Simulation summary

Crystal; Case; Theory; Remark; Result
OH adsorbed on Rh(211) precovered with 1.7 hfac per nm²; 1.78 nm² cell, hfac: hexafluoroacetylacetonate; optB88-vdW//rev-vdW-DF2; "the same calculation in rev-vdW-DF2 missed its lab check on clean surfaces; the layer has a lower arrangement that the search missed; the search may have missed a lower arrangement of the layer"; formation energy referenced to gas-phase H2O and H2 -0.65 eV
CH adsorbed on Ir(111) already carrying 5.8 N adatoms per square nanometre; in-plane cell area 1.03 nm²; rev-vdW-DF2; this method missed its lab check on clean surfaces; "formation energy referenced to gas-phase CH4 and H2 1.13 eV; adsorption energy penalty vs. the clean surface (positive = weaker binding) 0.72 eV"
Ge on Si's site near the interface of SiO2 on Si0.75Ge0.25(001) strained to Si; 5.8 Å into the amorphous SiO2 from interface 1, at a site bonded to 4 O, Fermi level at the VBM of Si0.75Ge0.25, against Ge and Si; HISS; "one site in one model; not checked against measurements"; formation energy of the defect with charge q = 0 3.90 eV
SiH2I on the CO-modified CoSi2(111) slab (silicon termination, initial CO surface density 3.6 per nm²); in-plane cell area 1.12 nm²; rev-vdW-DF2; this method missed its lab check on clean surfaces; "formation energy w.r.t. SiH4(g) + HI(g) + H2(g) -1.47 eV; adsorption energy penalty vs. the clean surface (positive = weaker binding) 0.33 eV"